cobalt boride (Co23B6) (space group Fm-3m) (calculated at 600 K) was studied in r²SCAN, where its cubic forces at classical thermal displacements percent of harmonic equals 23, its four phonon percent of heat carrying phonons scattering equals 9 and its tunnelling percent of conductivity equals 15. Within r²SCAN, barium phosphide (BaP3) (space group C2/m) (calculated at 300 K) is found to have a median speed (heat carriers along the worst direction) of 1.8 km/s and a median lifetime (heat carriers along the worst direction) of 19 ps. Within r²SCAN+rVV10, ordered SiSe1.5S0.5 (space group Cm) is found to have a highest phonon frequency of 574 cm-1, a highest longitudinal phonon frequency at gamma of 566 cm-1, a mean phonon frequency of 238 cm-1, a Debye temperature of the mean phonon frequency of 456 K, a widest phonon gap of 45 cm-1 and a zero point energy of 44.2 meV/atom. Within r²SCAN, Sc11Ge10 (space group I4/mmm) (at 600 K) (remark: metallic, and in good metals electrons carry most of the heat; the lattice part leaves out scattering by electrons, so may be too high) is found to have a lattice thermal conductivity within one 100 nm grain (a) of 1.2 W/(m K), a lattice thermal conductivity within one 100 nm grain (b) of 1.2 W/(m K) and a lattice thermal conductivity within one 100 nm grain (c) of 0.85 W/(m K).